Computed values

Compound & Symmetry & Theory & Result \\
\hline
half-Heusler HoAuPb & - & r2SCAN & interband ε$_2$ at 3 eV 14; interband ε$_2$ at 5 eV 7.4 \\
Sr$_2$Ru$_{12}$P$_7$ & P-6 & r2SCAN & interband ε$_2$ at 0.5 eV 67; interband ε$_2$ at 0.75 eV 43; interband ε$_2$ at 1 eV 30; interband ε$_2$ at 1.25 eV 31; interband ε$_2$ at 1.5 eV 31; interband ε$_2$ at 2 eV 23 \\
ordered Hf$_{0.5}$Zr$_{1.5}$Zn & P4/mmm & r2SCAN & interband ε$_2$ at 0.5 eV 56; interband ε$_2$ at 0.75 eV 42; interband ε$_2$ at 1 eV 39; interband ε$_2$ at 1.25 eV 37; interband ε$_2$ at 1.5 eV 30; interband ε$_2$ at 2 eV 20 \\
MgTa$_2$Pd$_9$ & I4/mmm & r2SCAN & interband ε$_2$ at 0.5 eV 35; interband ε$_2$ at 0.75 eV 45; interband ε$_2$ at 1 eV 40; interband ε$_2$ at 1.25 eV 34; interband ε$_2$ at 1.5 eV 32; interband ε$_2$ at 2 eV 30 \\
Sr$_2$Pt$_2$Al & Immm & r2SCAN & interband ε$_2$ at 0.5 eV 63; interband ε$_2$ at 0.75 eV 37; interband ε$_2$ at 1 eV 25; interband ε$_2$ at 1.25 eV 20; interband ε$_2$ at 1.5 eV 14; interband ε$_2$ at 2 eV 9.6 \\
Ra$_5$HO$_4$ & C2/m & r2SCAN & interband ε$_2$ at 3 eV 0.14; interband ε$_2$ at 5 eV 2.8 \\
Ca$_3$ZnGa & Cmcm & r2SCAN & interband ε$_2$ at 0.5 eV 68; interband ε$_2$ at 0.75 eV 44; interband ε$_2$ at 1 eV 29; interband ε$_2$ at 1.25 eV 21; interband ε$_2$ at 1.5 eV 15; interband ε$_2$ at 2 eV 8.0 \\
AlB2-type MgB2 & P6/mmm & r2SCAN & interband ε$_2$ at 3 eV 4.3; interband ε$_2$ at 5 eV 5.0 \\
LaNb$_6$Sn$_6$ & Immm & r2SCAN & interband ε$_2$ at 0.5 eV 58; interband ε$_2$ at 0.75 eV 51; interband ε$_2$ at 1 eV 43; interband ε$_2$ at 1.25 eV 32; interband ε$_2$ at 1.5 eV 28; interband ε$_2$ at 2 eV 18 \\
Ni6Zn5Si & Immm & r2SCAN & interband ε$_2$ at 3 eV 7.6; interband ε$_2$ at 5 eV 8.2 \\
MgZrBi & P4/nmm & r2SCAN & interband ε$_2$ at 0.5 eV 2.1; interband ε$_2$ at 0.75 eV 2.7; interband ε$_2$ at 1 eV 4.5; interband ε$_2$ at 1.25 eV 4.6; interband ε$_2$ at 1.5 eV 6.6; interband ε$_2$ at 2 eV 18 \\
Co$_7$Rh & P-6m2 & r2SCAN & interband ε$_2$ at 0.5 eV 45; interband ε$_2$ at 0.75 eV 28; interband ε$_2$ at 1 eV 27; interband ε$_2$ at 1.25 eV 44; interband ε$_2$ at 1.5 eV 48; interband ε$_2$ at 2 eV 36 \\